Formula & Theory & Remark & Result \\
\hline
an O vacancy in amorphous In-Ga oxide (In:Ga = 1:2) & HSE06 (relaxed in HSE06) & a learned potential made the glass; not checked against measurements & standard deviation over sites of the lowest single-hop barrier (charge +2, the vacancy moves) 0.46 eV \\
interstitial H in amorphous Ga-Zn oxide (Ga:Zn = 2:1) & r2SCAN & a learned potential made the glass; not checked against measurements & standard deviation over sites of the lowest single-hop barrier (charge +1, the proton moves to another O) 0.35 eV; standard deviation over sites of the lowest single-hop barrier (charge -1, from H on metal to a hydroxyl) 0.42 eV \\
O vacancy occupied by two H atoms in amorphous InGaZnO4 with a cooling rate of 270 K ps⁻¹ & HISS & a learned potential made the glass; not checked against measurements; a larger cell would probably lower r2SCAN's barrier at some sites & standard deviation over sites of the lowest single-hop barrier (charge 0, from two H on metals to H2) 0.27 eV \\
V_O defect in amorphous In-Ga-Zn oxide, In/Ga/Zn = 2/3/1 & DD-PBE0 & a learned potential made the glass; not checked against measurements & standard deviation over sites of the lowest single-hop barrier (charge +2, the vacancy moves) 0.49 eV \\
interstitial H in amorphous In-Ga-Zn-O with an In:Ga:Zn atomic ratio of 2:1:1 & HSE06 (relaxed in HSE06) & a learned potential made the glass; not checked against measurements & standard deviation over sites of the lowest single-hop barrier (charge +1, the proton moves to another O) 0.28 eV \\
O-vacancy defect in an a-In-Zn-O film composition of In:Zn = 1:5 (atomic) & HISS & a learned potential made the glass; not checked against measurements & standard deviation over sites of the lowest single-hop barrier (charge +2, the vacancy moves) 0.37 eV \\
O-vacancy defect in an a-In-Ga-O film composition of In:Ga = 2:1 (atomic) & DD-PBE0 & a learned potential made the glass; not checked against measurements; only 16 of 32 sites gave a value; in r2SCAN it would probably ionise first at most sites; a larger cell would probably lower r2SCAN's barrier at most sites & standard deviation over sites of the lowest single-hop barrier (charge 0, the vacancy moves) 0.60 eV \\
amorphous gallium zinc oxide (Ga:Zn = 1:1 in atomic ratio) with interstitial hydrogen & r2SCAN & a learned potential made the glass; not checked against measurements & standard deviation over sites of the lowest single-hop barrier (charge +1, the proton moves to another O) 0.28 eV \\